Calculations on the reaction H(g) → H(surface) on initially unpassivated platinum (111) surface with hydrogen adsorbed to an areal density of 3.7 atoms/nm² (simulation cell with a 0.80 nm² cross-section parallel to the surface) with r2SCAN+rVV10 (remark: this method missed its lab check; r2SCAN+rVV10's magnetism here may be an artefact) yield a cumulative average reaction energy up to this coverage, starting from zero of -2.90 eV.

Calculations on an isolated N⁰–Hf⁰ atom pair (lowest state found, E(AB) − E(A) − E(B)) with scalar-relativistic PBE0 (remark: not checked against measurements; lacks spin-orbit coupling, which matters here) yield a pair potential V(r) at r = 0.8 Å of 130.9 eV, a pair potential V(r) at r = 0.9 Å of 73.59 eV, a pair potential V(r) at r = 1 Å of 40.35 eV, a pair potential V(r) at r = 1.1 Å of 21.03 eV, a pair potential V(r) at r = 1.2 Å of 9.475 eV and a pair potential V(r) at r = 1.3 Å of 2.449 eV.